Calculations on an isolated 0.76 nm thick (111) slab of RuSi (ruthenium monosilicide) (Pm-3m) (9 atomic layers, Si-terminated on both sides, T = 300 K, transport along [10-1]) with PBEsol on rescaled r²SCAN geometries (remark: not checked against measurements) yield a ballistic conductance per width (Fermi level shifted by -0.2 eV) of 7.41 G₀/nm, a ballistic conductance per width (Fermi level shifted by -0.1 eV) of 7.20 G₀/nm, a ballistic conductance per width (Fermi level shifted by +0.1 eV) of 6.03 G₀/nm and a ballistic conductance per width (Fermi level shifted by +0.2 eV) of 3.89 G₀/nm.
Calculations on an isolated 0.76 nm thick (100) slab of Rh (elemental rhodium) (Fm-3m) (4 layers of atoms, upper face decorated with ordered oxygen adatoms (6.9 nm⁻²), J ∥ [011], T = 300 K) with RPBE on rescaled r²SCAN geometries (remark: not checked against measurements) yield a ballistic conductance per width (Fermi level shifted by -0.2 eV) of 13.6 G₀/nm, a ballistic conductance per width (Fermi level shifted by -0.1 eV) of 12.1 G₀/nm, a ballistic conductance per width (Fermi level shifted by +0.1 eV) of 13.4 G₀/nm and a ballistic conductance per width (Fermi level shifted by +0.2 eV) of 12.2 G₀/nm.
With RPBE on rescaled r²SCAN geometries, we obtain for a free-standing 4.01 nm thick (111) film of Al3Sc (Pm-3m) (17 atomic layers, 300 K, current along [1-21]) (remark: not checked against measurements) a ballistic conductance per width of 20.9 G₀/nm, a ballistic conductance per cross-sectional area of 0.399 ×10¹⁵ S/m², a ratio to the bulk's ballistic conductance per area of 0.718 and a ratio to the bulk's conductivity (at the same constant relaxation time) of 0.521.
Calculations on an isolated 0.78 nm thick (001) slab of MoSi2 (moly disilicide) (I4/mmm) (6 atomic layers, Si termination top and bottom, bulk-truncated d12(Si–Mo) = 1.29 Å, ordered H adatoms (9.7 nm⁻²) on the top face only, 300 K, I ∥ [010]) with PBEsol on rescaled r²SCAN geometries (remark: not checked against measurements) yield a ballistic conductance per width (Fermi level shifted by -0.2 eV) of 4.86 G₀/nm, a ballistic conductance per width (Fermi level shifted by -0.1 eV) of 5.75 G₀/nm, a ballistic conductance per width (Fermi level shifted by +0.1 eV) of 7.41 G₀/nm and a ballistic conductance per width (Fermi level shifted by +0.2 eV) of 6.19 G₀/nm.
Calculations on an isolated 0.77 nm thick (100) slab of NiSi (nickel monosilicide) (Pnma) (12 atomic layers, Si termination top and bottom, bulk-truncated d12(Si–Ni) = 0.87 Å, ordered H adatoms (5.4 nm⁻²) on the top face only, 300 K, I ∥ [001]) with r²SCAN (remark: not checked against measurements) yield a ballistic conductance per width (Fermi level shifted by -0.2 eV) of 3.50 G₀/nm, a ballistic conductance per width (Fermi level shifted by -0.1 eV) of 3.60 G₀/nm, a ballistic conductance per width (Fermi level shifted by +0.1 eV) of 4.27 G₀/nm and a ballistic conductance per width (Fermi level shifted by +0.2 eV) of 2.89 G₀/nm.
With RPBE on rescaled r²SCAN geometries, we obtain for a free-standing 1.84 nm thick (110) film of CuAl2 (I4/mcm) (17 atomic layers, both faces Al-terminated and cut 1.35 Å above the next Al layer, with 4.9 N atoms/nm² adsorbed in an ordered layer on the top face, 300 K, current along [001]) (remark: not checked against measurements) a ballistic conductance per width of 13.6 G₀/nm, a ballistic conductance per cross-sectional area of 0.563 ×10¹⁵ S/m², a ratio to the bulk's ballistic conductance per area of 0.499, a ratio to the bulk's conductivity (at the same constant relaxation time) of 0.305 and a ratio to the clean film's ballistic conductance (along the same crystal direction) of 0.651.
Calculations on an isolated 0.8 nm thick (0001) slab of MoP (molybdenum monophosphide) (P-6m2) (5 atomic layers, Mo-terminated on both sides, ordered H adlayer of 5.5 atoms/nm² on the top surface, T = 300 K, transport along [11-20]) with r²SCAN (remark: not checked against measurements; magnetic here, unlike the bulk, perhaps spuriously; functionals differ widely on its moments) yield a ballistic conductance per width (Fermi level shifted by -0.2 eV) of 7.30 G₀/nm, a ballistic conductance per width (Fermi level shifted by -0.1 eV) of 5.73 G₀/nm, a ballistic conductance per width (Fermi level shifted by +0.1 eV) of 5.82 G₀/nm and a ballistic conductance per width (Fermi level shifted by +0.2 eV) of 5.11 G₀/nm.
With RPBE on rescaled r²SCAN geometries, we obtain for an isolated 0.75 nm thick (110) slab of CoSi2 (cobalt disilicide) (Fm-3m) (4 layers of atoms, upper face decorated with ordered nitrogen adatoms (5 nm⁻²), J ∥ [001], T = 300 K) (remark: not checked against measurements) a ballistic conductance per width (Fermi level shifted by -0.2 eV) of 4.36 G₀/nm, a ballistic conductance per width (Fermi level shifted by -0.1 eV) of 4.96 G₀/nm, a ballistic conductance per width (Fermi level shifted by +0.1 eV) of 4.47 G₀/nm and a ballistic conductance per width (Fermi level shifted by +0.2 eV) of 4.27 G₀/nm.
Calculations on a free-standing 0.64 nm thick (110) film of IrAl (Pm-3m) (3 atomic layers, with 7.9 H atoms/nm² adsorbed in an ordered layer on the top face, 300 K, current along [001]) with PBEsol + non-self-consistent spin-orbit coupling on rescaled r²SCAN geometries (remark: not checked against measurements) yield a ballistic conductance per width of 7.61 G₀/nm, a ballistic conductance per cross-sectional area of 0.930 ×10¹⁵ S/m², a ratio to the bulk's ballistic conductance per area of 2.85, a ratio to the bulk's conductivity (at the same constant relaxation time) of 2.32 and a ratio to the clean film's ballistic conductance (along the same crystal direction) of 0.890.
With PBEsol on rescaled r²SCAN geometries, we obtain for an isolated 1.85 nm thick (100) slab of Ag (metallic silver) (Fm-3m) (9 ML, T = 300 K, I ∥ [011]) (remark: not checked against measurements) a ballistic conductance per width of 20.8 G₀/nm, a ballistic conductance per cross-sectional area of 0.885 ×10¹⁵ S/m², a ratio to the bulk's ballistic conductance per area of 0.957 and a ratio to the bulk's conductivity (at the same constant relaxation time) of 0.896.
With r²SCAN, we obtain for an isolated 1.1 nm thick (100) slab of Mo (molybdenum) (Im-3m) (7 layers of atoms, upper face decorated with ordered nitrogen adatoms (10.1 nm⁻²), J ∥ [001], T = 300 K) (remark: not checked against measurements; magnetic here, unlike the bulk, perhaps spuriously; another spin state competes) a ballistic conductance per width of 11.7 G₀/nm, a ballistic conductance per cross-sectional area of 0.822 ×10¹⁵ S/m², a ratio to the bulk's ballistic conductance per area of 0.668, a ratio to the bulk's conductivity (at the same constant relaxation time) of 0.325 and a share of the ballistic conductance in the majority spin channel of 58 %.
With r²SCAN, we obtain for an isolated 1.29 nm thick (100) slab of NiAl (nickel monoaluminide) (Pm-3m) (9 atomic layers, Al-terminated on both sides, ordered H adlayer of 6.1 atoms/nm² on the top surface, T = 300 K, transport along [010]) (remark: not checked against measurements) a ballistic conductance per width of 13.8 G₀/nm, a ballistic conductance per cross-sectional area of 0.832 ×10¹⁵ S/m², a ratio to the bulk's ballistic conductance per area of 0.842, a ratio to the bulk's conductivity (at the same constant relaxation time) of 0.762 and a ratio to the clean film's ballistic conductance (along the same crystal direction) of 0.898.
Calculations on an isolated 2.93 nm thick (100) slab of PtAl (P213) (24 atomic layers, both surfaces Al/Pt-terminated and cut 0.92 Å above the next Al/Pt plane, T = 300 K, transport along the lower-conductivity in-plane <100> direction) with RPBE on rescaled r²SCAN geometries (remark: not checked against measurements) yield a ballistic conductance per width (Fermi level shifted by -0.2 eV) of 11.8 G₀/nm, a ballistic conductance per width (Fermi level shifted by -0.1 eV) of 8.63 G₀/nm, a ballistic conductance per width (Fermi level shifted by +0.1 eV) of 6.95 G₀/nm and a ballistic conductance per width (Fermi level shifted by +0.2 eV) of 7.45 G₀/nm.
Calculations on a free-standing 1.18 nm thick (001) film of NbAs (I41md) (8 atomic layers, unlike faces with the top one Nb-terminated, with 8.3 F atoms/nm² adsorbed in an ordered layer on the top face, 300 K, current along the more conductive in-plane <100> axis) with RPBE on rescaled r²SCAN geometries (remark: not checked against measurements) yield a ballistic conductance per width (Fermi level shifted by -0.2 eV) of 8.76 G₀/nm, a ballistic conductance per width (Fermi level shifted by -0.1 eV) of 8.63 G₀/nm, a ballistic conductance per width (Fermi level shifted by +0.1 eV) of 5.37 G₀/nm and a ballistic conductance per width (Fermi level shifted by +0.2 eV) of 3.65 G₀/nm.
Calculations on an isolated 2.26 nm thick (111) slab of Pt (platinum) (Fm-3m) (10 ML, T = 300 K, I ∥ [10-1]) with r²SCAN on rescaled PBEsol geometries (remark: not checked against measurements) yield a ballistic conductance per width (Fermi level shifted by -0.2 eV) of 52.8 G₀/nm, a ballistic conductance per width (Fermi level shifted by -0.1 eV) of 55.1 G₀/nm, a ballistic conductance per width (Fermi level shifted by +0.1 eV) of 44.9 G₀/nm and a ballistic conductance per width (Fermi level shifted by +0.2 eV) of 39.2 G₀/nm.
With r²SCAN, we obtain for a free-standing 1.12 nm thick (111) film of RuAl (Pm-3m) (13 atomic layers, both faces Al-terminated, with 6.5 Cl atoms/nm² adsorbed in an ordered layer on the top face, 300 K, current along [10-1]) (remark: not checked against measurements) a ballistic conductance per width (Fermi level shifted by -0.2 eV) of 12.1 G₀/nm, a ballistic conductance per width (Fermi level shifted by -0.1 eV) of 11.4 G₀/nm, a ballistic conductance per width (Fermi level shifted by +0.1 eV) of 9.72 G₀/nm and a ballistic conductance per width (Fermi level shifted by +0.2 eV) of 8.74 G₀/nm.
With RPBE on rescaled r²SCAN geometries, we obtain for an isolated 1.87 nm thick (110) slab of Ta (elemental tantalum) (Im-3m) (8 ML, T = 300 K, I ∥ [1-1-1]) (remark: not checked against measurements) a ballistic conductance per width (Fermi level shifted by -0.2 eV) of 34.7 G₀/nm, a ballistic conductance per width (Fermi level shifted by -0.1 eV) of 33.9 G₀/nm, a ballistic conductance per width (Fermi level shifted by +0.1 eV) of 30.3 G₀/nm and a ballistic conductance per width (Fermi level shifted by +0.2 eV) of 29.3 G₀/nm.
Calculations on an isolated 0.77 nm thick (100) slab of Ir (iridium) (Fm-3m) (4 layers of atoms, upper face decorated with ordered nitrogen adatoms (6.7 nm⁻²), J ∥ [001], T = 300 K) with r²SCAN (remark: not checked against measurements) yield a ballistic conductance per width (Fermi level shifted by -0.2 eV) of 14.8 G₀/nm, a ballistic conductance per width (Fermi level shifted by -0.1 eV) of 14.5 G₀/nm, a ballistic conductance per width (Fermi level shifted by +0.1 eV) of 13.3 G₀/nm and a ballistic conductance per width (Fermi level shifted by +0.2 eV) of 14.7 G₀/nm.
With RPBE on rescaled r²SCAN geometries, we obtain for a free-standing 0.62 nm thick (111) film of NiSi2 (Fm-3m) (6 atomic layers, both faces Si-terminated and cut 0.78 Å above the next Ni layer, with 8 F atoms/nm² adsorbed in an ordered layer on the top face, 300 K, current along [10-1]) (remark: not checked against measurements) a ballistic conductance per width of 5.50 G₀/nm, a ballistic conductance per cross-sectional area of 0.673 ×10¹⁵ S/m², a ratio to the bulk's ballistic conductance per area of 1.13 and a ratio to the bulk's conductivity (at the same constant relaxation time) of 1.08.
Calculations on an isolated 1.74 nm thick (112) slab of TaP (tantalum monophosphide) (I41md) (asymmetric slab of 16 atomic layers, Ta-terminated top surface, T = 300 K, transport along [1-10]) with PBEsol + non-self-consistent spin-orbit coupling on rescaled r²SCAN geometries (remark: not checked against measurements; functionals differ widely on its moments) yield a ballistic conductance per width (Fermi level shifted by -0.2 eV) of 3.20 G₀/nm, a ballistic conductance per width (Fermi level shifted by -0.1 eV) of 3.80 G₀/nm, a ballistic conductance per width (Fermi level shifted by +0.1 eV) of 3.00 G₀/nm and a ballistic conductance per width (Fermi level shifted by +0.2 eV) of 3.37 G₀/nm.
With PBEsol on rescaled r²SCAN geometries, we obtain for an isolated 0.63 nm thick (0001) slab of VSi2 (vanadium disilicide) (P6222) (3 ML, T = 300 K, I ∥ [10-10]) (remark: not checked against measurements) a ballistic conductance per width (Fermi level shifted by -0.2 eV) of 4.45 G₀/nm, a ballistic conductance per width (Fermi level shifted by -0.1 eV) of 3.90 G₀/nm, a ballistic conductance per width (Fermi level shifted by +0.1 eV) of 4.21 G₀/nm and a ballistic conductance per width (Fermi level shifted by +0.2 eV) of 4.82 G₀/nm.
With PBEsol on rescaled r²SCAN geometries, we obtain for an isolated 1.7 nm thick (001) slab of TiSi2 (titanium disilicide) (Fddd) ([100] transport at 300 K, thickness of 8 atomic layers, lattice parameters ordered a < b < c) (remark: not checked against measurements) a ballistic conductance per width of 11.3 G₀/nm, a ballistic conductance per cross-sectional area of 0.516 ×10¹⁵ S/m², a ratio to the bulk's ballistic conductance per area of 0.768 and a ratio to the bulk's conductivity (at the same constant relaxation time) of 0.542.
With r²SCAN, we obtain for a free-standing 1.24 nm thick (111) film of Cu (Fm-3m) (6 atomic layers, with 9 O atoms/nm² adsorbed in an ordered layer on the top face, 300 K, current along [10-1]) (remark: not checked against measurements; magnetic here, unlike the bulk, perhaps spuriously; functionals differ widely on its moments) a ballistic conductance per width of 11.6 G₀/nm, a ballistic conductance per cross-sectional area of 0.725 ×10¹⁵ S/m², a ratio to the bulk's ballistic conductance per area of 0.617, a ratio to the bulk's conductivity (at the same constant relaxation time) of 0.427, a share of the ballistic conductance in the majority spin channel of 53 % and a ratio to the clean film's ballistic conductance (along the same crystal direction) of 0.600.
With RPBE on rescaled r²SCAN geometries, we obtain for an isolated 1.11 nm thick (100) slab of IrSi (iridium monosilicide) (Pnma) (atomic layers: 12, termination: Si on Ir (both faces), unrelaxed first interlayer spacing: 1.00 Å, temperature: 300 K, current direction: [010]) (remark: not checked against measurements) a ballistic conductance per width (Fermi level shifted by -0.2 eV) of 8.89 G₀/nm, a ballistic conductance per width (Fermi level shifted by -0.1 eV) of 8.86 G₀/nm, a ballistic conductance per width (Fermi level shifted by +0.1 eV) of 8.97 G₀/nm and a ballistic conductance per width (Fermi level shifted by +0.2 eV) of 8.24 G₀/nm.
With PBEsol + non-self-consistent spin-orbit coupling on rescaled r²SCAN geometries, we obtain for an isolated 3.01 nm thick (111) slab of RhAl (rhodium aluminide) (Pm-3m) (35 atomic layers, Al-terminated on both sides, T = 300 K, transport along [1-21]) (remark: not checked against measurements) a ballistic conductance per width of 14.8 G₀/nm, a ballistic conductance per cross-sectional area of 0.381 ×10¹⁵ S/m², a ratio to the bulk's ballistic conductance per area of 0.873 and a ratio to the bulk's conductivity (at the same constant relaxation time) of 0.681.
Calculations on an isolated 0.72 nm thick (0001) slab of TaN (tantalum(III) nitride) (P-6m2) (5 atomic layers, Ta-terminated on both sides, ordered O adlayer of 6.7 atoms/nm² on the top surface, T = 300 K, transport along [1-100]) with r²SCAN (remark: not checked against measurements; a slightly lower magnetic state may exist) yield a ballistic conductance per width (Fermi level shifted by -0.2 eV) of 7.97 G₀/nm, a ballistic conductance per width (Fermi level shifted by -0.1 eV) of 8.00 G₀/nm, a ballistic conductance per width (Fermi level shifted by +0.1 eV) of 6.39 G₀/nm and a ballistic conductance per width (Fermi level shifted by +0.2 eV) of 5.38 G₀/nm.
Calculations on an isolated 0.4 nm thick (110) slab of CoAl (cobalt monoaluminide) (Pm-3m) (2 ML, T = 300 K, I ∥ [1-10]) with r²SCAN on rescaled PBEsol geometries (remark: not checked against measurements; functionals differ widely on its moments) yield a ballistic conductance per width of 5.23 G₀/nm, a ballistic conductance per cross-sectional area of 1.02 ×10¹⁵ S/m², a ratio to the bulk's ballistic conductance per area of 2.68, a ratio to the bulk's conductivity (at the same constant relaxation time) of 3.10 and a share of the ballistic conductance in the majority spin channel of 55 %.
Calculations on a free-standing 0.71 nm thick (111) film of Au (Fm-3m) (3 atomic layers, 300 K, current along [10-1]) with r²SCAN (remark: not checked against measurements) yield a ballistic conductance per width (Fermi level shifted by -0.2 eV) of 8.20 G₀/nm, a ballistic conductance per width (Fermi level shifted by -0.1 eV) of 8.72 G₀/nm, a ballistic conductance per width (Fermi level shifted by +0.1 eV) of 9.04 G₀/nm and a ballistic conductance per width (Fermi level shifted by +0.2 eV) of 8.96 G₀/nm.
With PBEsol on rescaled r²SCAN geometries, we obtain for a free-standing 0.43 nm thick (0001) film of Ru (P63/mmc) (2 atomic layers, 300 K, current along [1-100]) (remark: not checked against measurements) a ballistic conductance per width (Fermi level shifted by -0.2 eV) of 9.77 G₀/nm, a ballistic conductance per width (Fermi level shifted by -0.1 eV) of 9.59 G₀/nm, a ballistic conductance per width (Fermi level shifted by +0.1 eV) of 9.35 G₀/nm and a ballistic conductance per width (Fermi level shifted by +0.2 eV) of 12.0 G₀/nm.
With PBEsol on rescaled r²SCAN geometries, we obtain for an isolated 0.48 nm thick (100) slab of W (wolfram) (Im-3m) (3 ML, T = 300 K, I ∥ [001]) (remark: not checked against measurements; functionals differ widely on its moments) a ballistic conductance per width (Fermi level shifted by -0.2 eV) of 10.1 G₀/nm, a ballistic conductance per width (Fermi level shifted by -0.1 eV) of 12.1 G₀/nm, a ballistic conductance per width (Fermi level shifted by +0.1 eV) of 13.5 G₀/nm and a ballistic conductance per width (Fermi level shifted by +0.2 eV) of 13.8 G₀/nm.
With RPBE on rescaled r²SCAN geometries, we obtain for a free-standing 1.78 nm thick (11-20) film of Os (P63/mmc) (13 atomic layers, 300 K, current along [0001]) (remark: not checked against measurements; the relaxation wasn't fully converged; functionals differ widely on its moments) a ballistic conductance per width of 22.9 G₀/nm, a ballistic conductance per cross-sectional area of 0.989 ×10¹⁵ S/m², a ratio to the bulk's ballistic conductance per area of 0.699, a ratio to the bulk's conductivity (at the same constant relaxation time) of 0.409 and a share of the ballistic conductance in the majority spin channel of 49 %.
Calculations on an isolated 0.69 nm thick (111) slab of Al (aluminium) (Fm-3m) (3 layers of atoms, upper face decorated with ordered fluorine adatoms (7.3 nm⁻²), J ∥ [1-21], T = 300 K) with PBEsol on rescaled r²SCAN geometries (remark: not checked against measurements; partly reconstructed from the ideal cut) yield a ballistic conductance per width of 13.8 G₀/nm, a ballistic conductance per cross-sectional area of 1.54 ×10¹⁵ S/m², a ratio to the bulk's ballistic conductance per area of 1.03, a ratio to the bulk's conductivity (at the same constant relaxation time) of 0.907 and a ratio to the clean film's ballistic conductance (along the same crystal direction) of 1.22.